Q: What does r2SCAN+rVV10 give for InMe3 adsorbed on bare hexagonal La2O3(0001) (adsorbed as the whole molecule, 0.83 per square nanometre)?
A: The shortest bond from adsorbate C to surface La is 3.17 angstrom, the shortest bond from adsorbate In to surface O is 2.21 angstrom and the largest change in In–C bond distance upon adsorption is 0.033 angstrom.